DFT results

Formula, Space group, System, Functional, Remark, (-1/0) acceptor level above the valence band [eV], ∂(ε(0/-1) − E_VBM)/∂P [meV/GPa], "Pressure dependence of the (0/-1) level depth below EC, d(EC − ET)/dP [meV/GPa]"
hafnium zirconate, Pc, "W_Hf–Ga_Hf, ordered alloy, lowest-energy configuration for each charge state", r²SCAN, not checked against measurements, 3.12, 12, 1